{"compound": "alpha-quartz SiO₂", "space_group": "P3₂21", "system": "complex of the oxygen self-interstitial and silicon-site germanium, charge +2, spin 1, about C1 symmetry, nucleus: O with 1 O at 1.22 Å and 1 Si at 1.93 Å, 1.22 Å from the atom with the most spin", "method": "DD-PBE0 on HSE06 geometries", "isotropic ¹⁷O hyperfine coupling a [MHz]": -53.3, "axial ¹⁷O hyperfine coupling b (A∥ = a + 2b) [MHz]": 34.6, "quadrupole coupling eQVzz/h of ¹⁷O [MHz]": -10.3, "net spin on the atom (in its Voronoi cell) [electrons]": 0.711}
{"compound": "monoclinic HfO2", "space_group": "P21/c", "system": "Si on Hf's site next to interstitial H, charge 0, spin 1/2, about C1 symmetry, nucleus: O with 3 Hf at 2.06 to 2.16 Å, 2.85 Å from the atom with the most spin", "method": "PBEsol on HSE06 geometries", "remark": "this charge is never the stable one", "isotropic ¹⁷O hyperfine coupling a [MHz]": -18.5, "axial ¹⁷O hyperfine coupling b (A∥ = a + 2b) [MHz]": -3.19, "quadrupole coupling eQVzz/h of ¹⁷O [MHz]": -1.01, "net spin on the atom (in its Voronoi cell) [electrons]": 0.028}